Calculated properties

* TiNiRhSn in F-43m: r2SCAN meta-GGA mass per unit volume 9.12 g/cm3
* PtAu3Ga2 in Cmc21: r2SCAN meta-GGA occupation n_5d per Pt atom 9.1, occupied Pt 5d band center relative to the Fermi level -3.29 eV, occupation n_5d per Au atom 9.6, occupied Au 5d band center relative to the Fermi level -4.78 eV, occupation n_4s per Ga atom 1.3, occupied Ga 4s band center relative to the Fermi level -6.95 eV
* Zn12InAl6 in R-3m: r2SCAN meta-GGA distance between nearest zinc atoms 2.50 angstrom, minimum Zn–Al interatomic distance 2.62 angstrom, minimum Zn–In interatomic distance 2.81 angstrom
* Ce(SH)2Cl in P2_1/m: r2SCAN meta-GGA E_f -1.37 eV atom⁻¹
* KSeH in R3m: r2SCAN+rVV10 energy above hull (E_hull) 0.0 meV/atom, atomization energy per atom 2.81 eV atom⁻¹, mass per unit volume 2.65 g/cm3
* Y5Si2As2 in Cmce: r2SCAN meta-GGA (remark: metallic, and in good metals electrons carry most of the heat) B/G 1.84, P-wave velocity V_P 5.12 km/s, S-wave velocity V_S 2.88 km/s, average sound velocity 3.20 km/s, characteristic Debye temperature Θ 333 K, minimum lattice thermal conductivity 0.74 W/m-K
* Na6NiF8 in Fm-3m: HSE06 hybrid DFT theoretical energy band gap 6.52 eV
* Sc3Zn2Ga in P-3m1: r2SCAN meta-GGA elastic constant C11 173 GPa, elastic constant C12 49.3 GPa, elastic constant C13 30.6 GPa, elastic constant C33 186 GPa, elastic constant C44 42.6 GPa, elastic constant C14 25.1 GPa
* Ca2CeZrN4 in P2/m: r2SCAN meta-GGA minimum Zr–N interatomic distance 2.26 angstrom, minimum Ce–N interatomic distance 2.38 angstrom, minimum Ca–N interatomic distance 2.50 angstrom
* Au2InBi in Pmmn: r2SCAN meta-GGA average Bader volume per Au atom 24.2 Å^3, average Bader volume per In atom 20.3 Å^3, average Bader volume per Bi atom 27.5 Å^3
* Pd5AuSn4 in Immm: r2SCAN meta-GGA plasma frequency 5.38 eV, root-mean-square Fermi velocity 7.79 ×10⁵ m/s, ρ_0 × λ 14.0 ×10⁻¹⁶ Ω m², minimum plasma frequency 4.29 eV, maximum Drude plasma frequency 6.27 eV, ρλ product along the best axis 10.6 ×10⁻¹⁶ Ω m²
* NpAm4O10 in I4/mmm: r2SCAN meta-GGA atomic volume 13.0 Å³/atom